Compound	System	Theory	Remark	Result
pristine Ru(0001)	TiI4 adsorbed, 1.01 nm² cell, gas at 10 Pa	transition-state theory on rev-vdW-DF2//r²SCAN+rVV10	this method missed its lab check on desorption	log10 θ_mol,eq (fractional, non-reactive) at 250 °C 0.0
amorphous Al2O3 with 7.2 OH per nm²	MoCl5 adsorbed on a full inhibitor layer of aniline (bound by aniline + OH* → C6H6N* + H2O; 4.5 per nm²), 1.11 nm² cell, gas at 10 Pa	transition-state theory on HSE06-D3(BJ)//r²SCAN+rVV10	not checked against measurements; its electronic state is in doubt; one patch of a glass that a learned potential made; the slab has a lower form; with estimated vibrations	log10 θ_mol,eq (fractional, non-reactive) at 400 °C -9.0